{"formula": "rhombohedral TaVWC₂", "sg": "#160", "xc": "PET-OMAD-S (machine-learned potential)", "V/N [A^3/atom]": 11}
{"formula": "WCrN", "sg": "P4/nmm", "case": "-1% uniaxial strain along [110]", "xc": "DFT-PBE", "V/N [A^3/atom]": 11}